First-principles data

We ran r2SCAN on Ba2ZnGe3 [Fmmm] and found that its position of the reflectivity dip is 700 nm and its minimum reflectance of the dip is 36 %.

When ZrSnSb [#70] is calculated with r2SCAN, the position of the reflectivity dip is 390 nm and the minimum reflectance of the dip is 51 %.

We ran r2SCAN on Ba$_{2}$ZnTaO$_{6}$ [#225] and found that its position of the reflectivity dip is 620 nm and its minimum reflectance of the dip is 0.0 %.

When SmIr$_{3}$B$_{2}$ [#191] is calculated with r2SCAN, the position of the reflectivity dip is 430 nm and the minimum reflectance of the dip is 44 %.

When TaMoTe$_{4}$ [#31] is calculated with r2SCAN+rVV10, the position of the reflectivity dip is 570 nm and the minimum reflectance of the dip is 36 %.

When Y$_{2}$Mg$_{5}$ [#72] is calculated with r2SCAN, the position of the reflectivity dip is 390 nm and the minimum reflectance of the dip is 48 %.

When ZrRh$_{5}$Si [#123] is calculated with r2SCAN, the position of the reflectivity dip is 560 nm and the minimum reflectance of the dip is 49 %.

When Ca$_{3}$In$_{4}$Ge$_{2}$ [#189] is calculated with r2SCAN, the position of the reflectivity dip is 740 nm and the minimum reflectance of the dip is 55 %.

We ran r2SCAN on Mg$_{6}$Ni$_{2}$Ag [#71] and found that its position of the reflectivity dip is 560 nm and its minimum reflectance of the dip is 68 %.

When Ba$_{2}$Zn$_{3}$GaGe$_{4}$ [#115] is calculated with r2SCAN, the position of the reflectivity dip is 730 nm and the minimum reflectance of the dip is 50 %.

When La3Al4Ge6 [P-3m1] is calculated with r2SCAN, the position of the reflectivity dip is 630 nm and the minimum reflectance of the dip is 43 %.

When NbNi$_{4}$Zn$_{5}$ [#123] is calculated with r2SCAN, the position of the reflectivity dip is 490 nm and the minimum reflectance of the dip is 43 %.

When W$_{2}$RhPt [#25] is calculated with r2SCAN, the position of the reflectivity dip is 500 nm and the minimum reflectance of the dip is 53 %.

When NbRh [Pmma] is calculated with r2SCAN, the position of the reflectivity dip is 460 nm and the minimum reflectance of the dip is 54 %.

We ran r2SCAN on V$_{3}$CrRu$_{4}$ [#47] and found that its position of the reflectivity dip is 730 nm and its minimum reflectance of the dip is 59 %.

When SrMgAl [#62] is calculated with r2SCAN, the position of the reflectivity dip is 490 nm and the minimum reflectance of the dip is 55 %.